Calculated properties

compound & symmetry & functional & result \\
\hline
C18H12N2O6 & P-1, No. 2 & r2SCAN+rVV10 & E above hull 423 meV atom⁻¹; cohesion energy 5.20 eV/atom; ρ_calc 1.58 g/cm³ \\
Li4ZrRuO6 & C2, No. 5 & r²SCAN & distance between the nearest ruthenium and oxygen atoms 1.99 Å; distance between the nearest lithium and oxygen atoms 2.03 Å; distance between the nearest zirconium and oxygen atoms 2.09 Å \\